Simulation summary

polar orthorhombic (Pca21) Hf$_{0.5}$Zr$_{0.5}$O$_{2}$ with Ge on 6.25% of the cation sites, ε$_{biax}$ = +1%, (001) film, one Hf$_{15}$Zr$_{15}$Ge$_{2}$O$_{64}$ SQS, monodomain, axes: 1 long, 3 along P (P = 0 in fluorite) | r²SCAN+rVV10 (remark: not checked against measurements) | stiffness tensor element c$_{11}$ 259 GPa | stiffness tensor element c$_{22}$ 374 GPa | stiffness tensor element c$_{33}$ 371 GPa | stiffness tensor element c$_{23}$ 127 GPa | stiffness tensor element c$_{13}$ 76 GPa | stiffness tensor element c$_{12}$ 93 GPa
gas-phase dissociative electron attachment e⁻ + ZrMe2 → ZrMe⁻ + CH3 | CCSD(T)//ωB97X-D3(BJ) (remark: not checked against measurements; a ground state's spin is unsure) | thermodynamic threshold energy at 0 K 2.15 eV
metal-insulator-metal structure with Pt(111) electrodes and an amorphous HfO$_{2}$ dielectric, O atom (bonded to 4 Hf at 2.07 to 2.37 Å; 3.1 Å into the amorphous HfO2 from the electrode's outer plane) in a stack | r²SCAN ΔSCF (remark: atoms' shifts narrowly missed their lab check; one small model of the interface; the stack has a lower, rebuilt form; the oxide's binding energies are probably too high) | binding energy of the oxygen 1s core level from the Fermi energy, calibrated using one experimental line 529.81 eV
amorphous 1:1:2 indium-gallium-zinc oxide, O atom (bonded to 1 In and 3 Zn; to 1 In and 2 Zn without the defect; 2.60 Å from the defect) at interstitial H (charge -1; as H on metal; nearest metals Zn at 1.7 Å, In at 1.9 Å, Zn at 2.3 Å, Zn at 2.9 Å and Ga at 3.1 Å) | LAK on r²SCAN geometries (remark: such values missed their lab check; a learned potential made the glass; usually not the lowest form at this charge; includes a lasting rearrangement of the glass) | ¹⁷O quadrupolar coupling constant C_Q 1.50 MHz
V3B4 (Immm), r2SCAN structure, axes a < b < c | HSE06 | ballistic conductance per unit area across the (111) plane 0.767 ×10¹⁵ S/m²
AlN, vacancy-boron pair ($\mathrm{Va_{Al}}$–$\mathrm{B_{Al}}$), charge 0, spin 3/2, about C1 symmetry, nucleus: N with 3 Al at 1.86 to 1.88 Å, 3.51 Å from the atom with the most spin | HSE06 | ¹⁴N isotropic hyperfine coupling constant 10.4 MHz | axial part b of the ¹⁴N hyperfine interaction (A∥ = a$_{iso}$ + 2b) 10.9 MHz | ¹⁴N quadrupole coupling constant e²qQ/h 4.75 MHz | asymmetry parameter η 0.02 | Voronoi spin population of the atom 0.717 electrons | integrated s spin density inside the atomic PAW sphere 0.020 electrons
bare Cu(111), F atom (bonded to 2 Cu of the surface) of intact adsorbed IF5, coverage 1.14 per nm² | r²SCAN ΔSCF on r²SCAN+rVV10 geometries (remark: not checked against measurements; partly dissociated, with a bond stretched by over 18%) | F 1s CLS w.r.t. I-bound F in IF$_{5}$(g) (heavy-neighbour distance 1.89 Å, adsorbate-free surface WF added) -5.00 eV | initial-state part of the F 1s shift (relative to F bonded to I in gaseous IF5, 1.89 Å from its heavy neighbour, after adding the adsorbate-free surface's work function) -1.70 eV | final-state (screening) part of the F 1s shift (relative to F bonded to I in gaseous IF5, 1.89 Å from its heavy neighbour, after adding the adsorbate-free surface's work function) -3.30 eV
polar orthorhombic (Pca21) Hf$_{0.5}$Zr$_{0.5}$O$_{2}$ with Ce on 12.5% of the cation sites, (111) film, 0% biaxial strain, one Hf$_{14}$Zr$_{14}$Ce$_{4}$O$_{64}$ SQS | HSE06 on r²SCAN+rVV10 geometries (remark: not checked against measurements) | calculated VBM–CBM gap (counting any defect levels) 3.86 eV
formation of MoOBr$_{2}$* and OH* from MoO(OH)Br$_{2}$* on the Mo/N-terminated (001) facet of β-phase Mo$_{2}$N | harmonic transition-state theory on RPBE//rev-vdW-DF2 | log10(k$_{1}$/s⁻¹), forward step, T = 200 °C 3.5 | log10(k$_{1}$/s⁻¹), forward step, T = 300 °C 5.2 | log10(k$_{1}$/s⁻¹), forward step, T = 400 °C 6.4 | log10 of the reverse rate constant in s⁻¹ at 300 °C, per site at unit coverages 11.6
V_O near the nitrided SiO$_{2}$/polar-face 4H-SiC interface, interface 2: nitrided SiO$_{2}$/4H-SiC(000$\bar{1}$), C face, depth into amorphous SiO$_{2}$: 5.4 Å, site coordination: 2 Si | HSE06 (remark: one site in one model) | integrated spin density in charge state +1 1 Bohr magnetons | shortest Si···Si separation across the vacancy, charge state +1 3.89 Å | largest atomic Hirshfeld spin population, on Si, charge state +1 0.68 Bohr magnetons
TiAl(110) (γ phase, Al termination) with Ti on one top-plane Al site, Miller indices refer to the four-atom cell | rev-vdW-DF2 (remark: this method missed its lab check on pure metals) | substitution energy E$_{sub}$ (Ti on the Al site, elemental solid reference states) 1.02 eV | energy of segregation from the corresponding site 5.5 Å deep to this site (negative if favorable) 0.10 eV
bare (111)-oriented iridium surface, C atom (bonded to 3 H and C; C-C 1.53 Å) of intact adsorbed Ru(EtCp)2, at a coverage of 0.98/nm² | r²SCAN on r²SCAN+rVV10 geometries (remark: partly dissociated, with a bond stretched by over 18%; at best metastable, as a reacted form is lower) | ground-state Bader charge of C 0.01 e